With r2SCAN+rVV10, we obtain for monoclinic Sr₂ZnBiSb in P2₁/m, monoclinic a ΔH_f of -0.92 eV per atom.

Calculations on NaAg2IrCl6 in R-3 with DFT (r2SCAN) yield a ΔH_f of -0.94 eV per atom.

With r2SCAN+rVV10, we obtain for triclinic YHgTe₂ in P1̄, triclinic a ΔH_f of -1.06 eV per atom.

Calculations on tetragonal MgVCu₄Al₂ in P4/mmm, tetragonal with DFT (r2SCAN) yield a ΔH_f of -0.15 eV per atom.

With r2SCAN+rVV10, we obtain for monoclinic Cs₂CeTm₂S₆ in C2/m, monoclinic a ΔH_f of -2.14 eV per atom.

With r2SCAN+rVV10, we obtain for tetragonal Li₂SrGeTe₄ in I4̄2m, tetragonal a ΔH_f of -0.97 eV per atom.

With r2SCAN+rVV10, we obtain for RbTbTe4 in P4/nbm a ΔH_f of -1.12 eV per atom.

Calculations on K2TlPbCl6 in P21/c with r2SCAN+rVV10 yield a ΔH_f of -1.62 eV per atom.

With DFT (r2SCAN), we obtain for tetragonal CaY₃Co₈P₈ in P4/mmm, tetragonal a ΔH_f of -0.99 eV per atom.

Calculations on triclinic Ca₂CoFeO₆ in P1̄, triclinic with r2SCAN+U yield a ΔH_f of -2.05 eV per atom.

Calculations on monoclinic Na₃Cr₂US₆ in C2/m, monoclinic with DFT (r2SCAN) yield a ΔH_f of -1.41 eV per atom.

Calculations on triclinic Li₄FeVTe₂O₁₂ in P1, triclinic with r2SCAN+U yield a ΔH_f of -1.82 eV per atom.